{"formula": "tetragonal BaCl4Pb", "sg": "P4/mmm", "case": "(101) facet, 4.1-Å-thick slab", "xc": "hybrid DFT (HSE06)", "mean nearest-neighbour distance [Å]": 3.068, "slab thickness between the outermost nuclei [Å]": 2.251, "min. internuclear distance [Å]": 3.019}